Calculated properties

Crystal, Symmetry, System, Method, Remark, Surface energy γ [J/m²]
GaCuLaCa, F-43m, "(110) facet, 5.1 Å thick film", HSE06, doubtful: it includes the strain energy of another functional's geometry, 0.77
Al2GeS, I-42d, "(110) facet, 7.9 Å thick film", PBEsol, -, 0.70
Cs2AgCl, Cmcm, "(001) surface, 19.5 Å film", HSE06, doubtful: it includes the strain energy of another functional's geometry, 0.15
Al2Ga3P4Sb, Imm2, "(010) facet, 7.9 Å thick film", PET-OMat-S (machine-learned potential), -, 0.67
NbZrCAs, P-3m1, "(11-20) facet, 5.0 Å thick film", HSE06, doubtful: it includes the strain energy of another functional's geometry, 2.34
Ge2SeTe, Cm, "(010) facet, 6.1 Å thick film", r2SCAN, -, 0.36
AuRh2Mg8, C2/m, "(001) facet, 18.5 Å thick film", r2SCAN, -, 1.46
AgCs3F4, Immm, "(100) facet, 4.0 Å thick film", SevenNet-0 (machine-learned potential), -, 0.12
Pd2Sc3, P4/mbm, "(100) facet, 7.3 Å thick film", HSE06, doubtful: it includes the strain energy of another functional's geometry, 1.44
BiAgBa, P-6m2, "(11-20) facet, 12.2 Å thick film", r2SCAN, -, 0.65
Zr2ZnIn, Pmmm, "(110) surface, 5.0 Å film", PET-OMAD-S (machine-learned potential), -, 1.49
Pb2O3, R-3, "(11-20) facet, 8.6 Å thick film", PBEsol, -, 0.63